First-principles data

optB88-vdW gives the (11-20) facet of ordered Hf0.5Zr0.5N in P-6m2 (d_slab = 9.4 Å) a density of states within about 0.2 eV of the Fermi energy of 0.460 states/eV per atom.